First-principles data

1. Hf3P (space group I-4), (211) face: r2SCAN γ_surf 2.1 J/m^2
2. Hf2BSb (space group P63/mmc), (0001) face: r2SCAN γ_surf 1.4 J/m^2
3. V5B6 (space group Cmmm), (151) face: r2SCAN γ_surf 3.5 J/m^2